Computed values

Compound & Space group & Case & Theory & Remark & Result \\
\hline
Y$_{6}$Al$_{2}$N & Fm-3m & - & r2SCAN & - & spread of the SC gap Δ(k) over the FS (r2SCAN, incl. any SOC correction) 77 %; clean-limit London penetration depth (r2SCAN, with any spin-orbit correction) 96 nm; coherence length ξ of the defect-free superconductor from r2SCAN, with any correction for spin-orbit interaction 49 nm; electron–phonon coupling constant times mean square phonon energy (r2SCAN, including any spin–orbit correction) 409 meV²; logarithmically averaged phonon energy ħω_log 17.1 meV \\
In$_{2}$BiSb & I-42d & - & r²SCAN+rVV10 & - & average 400–700 nm optical absorption per particle volume for a small spherical nanoparticle in water 10.8 μm² per μm³ \\
Hf$_{2}$NbC$_{3}$ & P-3m1 & gap: HSE06, wavelength: 248, period: 100, width: 30, height: 150 & an index that was given by hand & with an index that was given by hand & polarization extinction ratio (PER) of the wire grid at 248 nm 41.7 dB; transmission of the wire grid at 248 nm 39 %; n$_{film}$(248 nm) 3.13; Im(ñ) of the film at 248 nm 2.19 \\
RuSb$_{12}$O$_{20}$ & I23 & - & r2SCAN & - & ρ$_{calc}$ 6.25 g/cm³; formation energy with respect to competing phases 145 meV/atom; cohesive energy per atom 4.09 eV atom⁻¹ \\
CuAlS2 & P-4m2 & carriers: holes & a thermal average over PBEsol's bands (fitted to HSE06's, with spin-orbit coupling) & - & HSE06 hole conductivity mass m*$_{cond}$ 1.118 mₑ \\
D022 NbAl$_{3}$ & - & (110) facet & r²SCAN+rVV10 & - & work function Φ 4.13 eV \\
Hf$_{3}$SiN & Cmcm & - & the Boltzmann equation for a metal (r²SCAN, scaled by Ziman's formula, with PBEsol's spin-orbit correction) & - & phonon-limited resistivity at 77 K from the Ziman formula (r2SCAN, including any spin-orbit correction) 4.06 μΩ·cm \\
Be2GeSiN4 & Pc & - & HSE06 & - & calculated energy gap 6.07 eV \\
MgGaAlS$_{4}$ & I-4 & - & r²SCAN+rVV10, from the elastic constants & - & longitudinal elastic wave velocity of the polycrystalline aggregate 5.39 km s⁻¹; polycrystalline shear wave velocity v$_{s}$ 2.99 km s⁻¹; Debye temperature θ$_{D}$ calculated from elastic constants 350 K \\
Hf$_{6}$RePb$_{2}$ & P-62m & - & r²SCAN+rVV10 & - & hyperbolic bandwidth 0.00 eV; chroma C* 2; L* value 75; a* (redness/greenness) 2; color coordinate b* 0.0; smallest eigenvalue of the plasma frequency tensor 2.20 eV \\
AlSiCN & Pmn2$_{1}$ & - & a fit to the RPA's screening (on r²SCAN's bands) & - & inverse screening radius 1.41 Å⁻¹ \\
CuGeAsTe & R3m & - & HSE06 & without scattering by electrons; metallic, and in good metals electrons carry most of the heat; the lattice part leaves out scattering by electrons, so may be too high & r²SCAN Wiedemann-Franz electronic thermal conductivity κ$_{el}$ at 300 K 15.00 W/(m·K); κ$_{ph}$(300 K) along a from HSE06 Boltzmann transport calculations 12.88 W/(m·K); κ$_{ph}$,b (300 K, HSE06 BTE) 12.88 W/(m·K); HSE06 κ$_{ph}$(300 K) along the crystallographic c axis from the Peierls–Boltzmann equation 10.61 W/(m·K); mean lattice contribution to the thermal conductivity at 300 K with all elements monoisotopic (Boltzmann equation, HSE06) 12.46 W/(m·K); κ$_{L}$ along the highest-κ$_{L}$ direction (BTE, HSE06, 300 K) 12.88 W/(m·K) \\